DFT results

Calculations on Mn diffusion along the (10-11)[1-210] symmetric tilt grain boundary in hcp Ru with DFT-r2SCAN (remark: this method missed its lab check) yield an energy penalty for substitutional occupancy by Mn relative to its most stable state there of 0.00 eV, an energy difference between the substitutional Mn–vacancy pair on Ru sites and the most stable state of Mn there of 1.98 eV and an excess energy of interstitial or interstitialcy Mn over the most favorable Mn state there of 4.15 eV.